DFT results

Within r2SCAN, an O atom (bonded to 1 Ga and 3 Zn; 2.74 Å from the defect) at interstitial H (charge -1; as H on metal; nearest metals Zn at 1.7 Å, In at 1.9 Å, Ga at 3.1 Å, Ga at 3.4 Å and Zn at 3.4 Å) in low-density amorphous InGaZnO4 (5.53 g/cm³) (remark: not checked against measurements; a learned potential made the glass; usually not the lowest form at this charge; without the cell's charged background, about 0.2 eV higher per unit of positive charge; with the core hole its sign may differ) is found to have an O 1s binding energy shift in the initial-state approximation, relative to the O mean in the pristine film of 0.48 eV and an initial-state O 1s core-level binding energy shift relative to the same atom in the defect-free structure of -0.09 eV.